Computed values

- polar Pca2₁ phase of ZrO2 doped with C on 1.56% of anion sites and compensated by vacancies on 1.56% of O sites, Zr32CO62 periodic cell, no epitaxial constraint, relaxed lattice: HSE06 hybrid DFT (remark: not checked against measurements) VRH bulk modulus 212 GPa, Hill-averaged shear modulus 101 GPa
- polar o-ZrO2 co-doped on the cation sublattice with Sr (6.25%) and W (6.25%), relaxed lattice parameters and positions (zero stress), one Zr28Sr2W2O64 SQS, no configurational averaging: DFT (PBEsol) (remark: not checked against measurements; uncertain, as one strain is very soft) VRH bulk modulus 185 GPa, Hill-averaged shear modulus 90 GPa
- La-Mo co-doped m-ZrO2 (P21/c), 12.5 cat% La and 6.25 cat% Mo, relaxed lattice parameters and positions (zero stress), one Zr26La4Mo2O64 SQS, no configurational averaging: r2SCAN+rVV10 (remark: not checked against measurements; the monoclinic phase is strongly distorted) VRH bulk modulus 138 GPa, Hill-averaged shear modulus 60 GPa
- Tb-substituted polar orthorhombic Hf0.5Zr0.5O2 with Tb on 6.25% of cation sites and 1.56% of the O sites vacant to compensate it, relaxed lattice parameters and positions (zero stress), one Hf15Zr15Tb2O63 SQS, no configurational averaging: r2SCAN meta-GGA (remark: not checked against measurements) VRH bulk modulus 206 GPa, Hill-averaged shear modulus 102 GPa
- polar o-HfO2 co-doped on the cation sublattice with Y (6.25%) and Mo (3.12%), relaxed lattice parameters and positions (zero stress), one Hf29Y2MoO64 SQS, no configurational averaging: DFT (PBEsol) (remark: not checked against measurements) VRH bulk modulus 207 GPa, Hill-averaged shear modulus 107 GPa
- P21/c Hf0.75Zr0.25O2 with 6.25% of the cations replaced by Al, charge-balanced by O vacancies at 1.56% site concentration, relaxed lattice parameters and positions (zero stress), one Hf23Zr7Al2O63 SQS, no configurational averaging: r2SCAN+rVV10 (remark: not checked against measurements) VRH bulk modulus 197 GPa, Hill-averaged shear modulus 94 GPa
- (Mg, Nb)-codoped t-ZrO2 (P42/nmc) with dopants on 6.25% and 12.5% of cation sites, respectively, relaxed lattice parameters and positions (zero stress), one Zr26Nb4Mg2O64 SQS, no configurational averaging: r2SCAN+rVV10 (remark: not checked against measurements) VRH bulk modulus 183 GPa, Hill-averaged shear modulus 58 GPa
- polar orthorhombic (Pca21) HfO2 with Se on 1.56% of the anion sites, stress-free, Hf32O63Se cell: HSE06 hybrid DFT (remark: not checked against measurements) VRH bulk modulus 211 GPa, Hill-averaged shear modulus 112 GPa